DFT results

At the HSE06 level, an indium–silicon defect pair (In_{Hf}–Si_{Hf}) in monoclinic hafnium oxide shows a total magnetization for charge state q = 0 of 1 μ_B and a total magnetization for charge state q = -1 of 0 μ_B.